First-principles data

gallium aluminum antimonide GaAlSb2 (space group P-4m2, No. 115), hafnium at the gallium position (Hf(Ga)), ordered phase of the alloy; hybrid DFT (HSE06); distance from the Hf atom to its nearest neighbour, Sb (charge +1) 2.78 Å; displacement of the Hf atom from the lattice site (charge +1) 0.04 Å; distance from the Hf atom to its nearest neighbour, Sb (charge 0) 2.79 Å; displacement of the Hf atom from the lattice site (charge 0) 0.04 Å